Task: estimate the HSE06 (relaxed in HSE06) result for interstitial F in amorphous InGaZnO4 of low density (4.75 g/cm³) (at a site where it rests at charge -1 as a fluoride ion, with F bonded to In at 2.14 Å, In at 2.22 Å, Ga at 2.34 Å, Fermi level at the conduction band minimum, against ½F2) (remark: a learned potential made the glass; not checked against measurements; one site in one model).
Answer: energy required to form the defect in charge state -1 -3.87 eV

Q: What does r²SCAN+rVV10//rev-vdW-DF2 give for the cyclic adsorbate cyclo[CCHCH(O)CHCHCH] on a Mo(110) slab (remark: the same calculation in rev-vdW-DF2 missed its lab check; some starts fell apart, so it may be short-lived)?
A: The reaction energy to form it from the gases H2O, CH4 and H2 is 4.93 eV.

Task: estimate the RPBE//rev-vdW-DF2 result for Nb(CH3O) adsorbed on Si-terminated NbSi2(10-12) (remark: the same calculation in rev-vdW-DF2 missed its lab check).
Answer: formation energy referenced to solid Nb and gas-phase CH4, H2O and H2 -0.30 eV

Q: What does RPBE//rev-vdW-DF2 give for the cyclic adsorbate cyclo[CH2CH2CH2CH2CH2CH] on a Ru(0001) slab (remark: the same calculation in rev-vdW-DF2 missed its lab check)?
A: The reaction energy of formation from gaseous CH4 and gaseous H2 is 5.89 eV.

Q: What does RPBE//rev-vdW-DF2 give for CCHCHCHC adsorbed on Ir(211) (remark: the same calculation in rev-vdW-DF2 missed its lab check)?
A: The reaction energy of formation from gaseous CH4 and gaseous H2 is 6.19 eV.

Task: estimate the r²SCAN+rVV10//rev-vdW-DF2 result for CH3CH2C(O)CHCHCHCH adsorbed on Co(0001) (remark: the same calculation in rev-vdW-DF2 missed its lab check).
Answer: reaction energy to form it from the gases CH4, H2O and H2 6.74 eV

Q: What does optB88-vdW//rev-vdW-DF2 give for a TiI2 surface species on C54-TiSi2(131) with Si and Ti in the outermost layer (axis lengths a < b < c) (remark: the same calculation in rev-vdW-DF2 missed its lab check)?
A: The E_form (ref. Ti(s), HI(g), H2(g)) is -5.36 eV.

Q: What does r²SCAN+rVV10//rev-vdW-DF2 give for CH2NH2* on Al-terminated Al3Ti(110) (remark: the same calculation in rev-vdW-DF2 missed its lab check)?
A: The reaction energy to form it from the gases CH4, NH3 and H2 is 0.59 eV.